Calculated properties

HfMnN₄Ti₃ (P4/nmm)
functional: r2SCAN meta-GGA
average volume per atom: 10.5 Å^3/atom

F₂FeNaO (P6₃/mmc)
functional: r²SCAN+U
ρ: 3.64 g/cm³